Computed values

Crystal	Symmetry	Theory	Volume [Å³/atom]
SSc4SeTe4	Pm	r²SCAN+D3(BJ)	28